ωB97M-V without VV10//ωB97X-D3(BJ) predicts that gaseous Hf(OtBu)2 (name: bis(tert-butoxo)hafnium) (remark: not checked against measurements) has a static electronic polarizability (α_xx + α_yy + α_zz)/3 of 27.1 Å³.